According to BEEF-vdW, the (10-11) surface of HfNi6Ge6 [P6/mmm] (3.8 Å film) has an electron work function of 4.80 eV.

According to r²SCAN+SOC, the (100) surface of SrPtGa3 [I4mm] (6.5 Å film) has an electron work function of 3.81 eV.

According to r2SCAN, a (11-20)-oriented surface of hexagonal AuMn<sub>4</sub>N<sub>2</sub>Ni [P-6m2] (thickness t = 4.2 Å) (remark: doubtful) has an electron work function of 3.81 eV.

According to r2SCAN, an As-on-S substitution (As<sub>S</sub>) (next to 3 Ti) in a sheet of S<sub>10</sub>Sn<sub>2</sub>Ti<sub>2</sub>Zr (1 in every 30 substituted) has an electron work function of 6.25 eV.

At the r2SCAN level, a (1 0 0)-oriented surface of tetragonal Br<sub>5</sub>ClCs<sub>2</sub>Ir [I4mm] (thickness t = 11.0 Å) shows an electron work function of 6.06 eV.

According to optB88-vdW, a (1 0 1)-oriented surface of tetragonal HfMoN [P4/nmm] (thickness t = 8.8 Å) has an electron work function of 4.61 eV.

According to PBEsol, a (010) film of Rb2NiS2 (about 11 Å thick (on the ordered crystal's own axes), with Se for the outermost S) has an electron work function of 3.56 eV.

At the HSE06 level, a thin (111)-oriented layer of Pt (platinum) (around 9 angstroms thick, outermost platinum swapped out for nickel) (remark: doubtful: the cells may be in different spin or electronic states, so their differences needn't come from the stated change) shows an electron work function of 4.73 eV.